Calculated properties

Crystal & Symmetry & Functional & Remark & Enthalpy of mixing ΔH$_{mix}$ from the P-3m1 end members BaV$_2$MoO$_8$ and SrV$_2$MoO$_8$ [meV per atom] \\
\hline
BaSrV4Mo2O16 & C2/m & hybrid DFT (HSE06) & doubtful: it includes the strain energy of another functional's geometry & 1.475 \\